| Crystal | Symmetry | Case | Functional | Cell volume per atom [Å³/atom] |
|---|---|---|---|---|
| rhombohedral CdHgZn3S5 | R3m | biaxially strained by +1.6% in the (0001) plane | PET-OMat-S (machine-learned potential) | 23.1 |
| Li2SrTaNbSe7 | Cmmm | - | MACE-MPA-0 (machine-learned potential) | 23.2 |